Computed values

Crystal	Symmetry	Method	Result
Y4Pd2InGe4	C2/m	r2SCAN	number of electrons in occupied 4d states per Y atom 2.1; yttrium 4d band centre (filled states only, Fermi level at zero) -2.42 eV; number of electrons in occupied 4d states per Pd atom 9.3; palladium 4d band centre (filled states only, Fermi level at zero) -3.42 eV; number of electrons in occupied 5s states per In atom 1.1; indium 5s band centre (filled states only, Fermi level at zero) -6.09 eV
Ni2FeAl	I4/mmm	r2SCAN	number of electrons in occupied 3d states per Ni atom 8.9; nickel 3d band centre (filled states only, Fermi level at zero) -2.53 eV; number of electrons in occupied 3d states per Fe atom 6.6; iron 3d band centre (filled states only, Fermi level at zero) -3.66 eV; number of electrons in occupied 3p states per Al atom 2.8; aluminum 3p band centre (filled states only, Fermi level at zero) -4.16 eV
Na3CeSn2Se6	C2/m	r²SCAN+rVV10	number of electrons in occupied 5d states per Ce atom 2.1; number of electrons in occupied 4f states per Ce atom 1.0; cerium 4f band centre (filled states only, Fermi level at zero) -1.01 eV; number of electrons in occupied 5s states per Sn atom 1.7; tin 5s band centre (filled states only, Fermi level at zero) -5.83 eV; number of electrons in occupied 5p states per Sn atom 1.8
RbKZn2BiAs	P3m1	r²SCAN+rVV10	number of electrons in occupied 6s states per Bi atom 1.8; bismuth 6s band centre (filled states only, Fermi level at zero) -11.05 eV; number of electrons in occupied 6p states per Bi atom 4.6; bismuth 6p band centre (filled states only, Fermi level at zero) -2.23 eV; number of electrons in occupied 4s states per As atom 1.8; arsenic 4s band centre (filled states only, Fermi level at zero) -10.79 eV
ZrPdGe	P2_1/m	r2SCAN	number of electrons in occupied 4d states per Zr atom 3.0; zirconium 4d band centre (filled states only, Fermi level at zero) -2.54 eV; number of electrons in occupied 4d states per Pd atom 9.2; palladium 4d band centre (filled states only, Fermi level at zero) -3.89 eV; number of electrons in occupied 4s states per Ge atom 1.3; germanium 4s band centre (filled states only, Fermi level at zero) -9.52 eV
SrAu11Zn	C2/m	r2SCAN	number of electrons in occupied 5d states per Au atom 9.8; gold 5d band centre (filled states only, Fermi level at zero) -4.38 eV; number of electrons in occupied 3d states per Zn atom 10; zinc 3d band centre (filled states only, Fermi level at zero) -7.70 eV
Cr2RhPt9	P4/mmm	r2SCAN	number of electrons in occupied 3d states per Cr atom 4.9; chromium 3d band centre (filled states only, Fermi level at zero) -2.19 eV; number of electrons in occupied 4d states per Rh atom 8.2; rhodium 4d band centre (filled states only, Fermi level at zero) -2.55 eV; number of electrons in occupied 5d states per Pt atom 8.9; platinum 5d band centre (filled states only, Fermi level at zero) -3.66 eV
LaAgIn3	C2/m	r2SCAN	number of electrons in occupied 5s states per In atom 1.2; indium 5s band centre (filled states only, Fermi level at zero) -5.33 eV; number of electrons in occupied 5p states per In atom 2.0; indium 5p band centre (filled states only, Fermi level at zero) -2.87 eV